According to r²SCAN+rVV10, the band of the antisymmetric C-H stretch of CH3 bonded to N (the highest in wavenumber of 3 such; 2 modes per cell) at the reacting site after the step Ti(NMe2)4 → Ti(NMe2)3* + NMe2* on Ir(111) (clean) (1.0 nm² surface cell) (remark: such values missed their lab check in r2SCAN+rVV10; the product may have lower forms) has a mean harmonic wavenumber weighted by IR intensity of 3132 cm⁻¹, an anharmonic vibrational frequency in the Morse approximation of 2997 cm⁻¹ and a harmonic frequency with H replaced by D of 2314 cm⁻¹.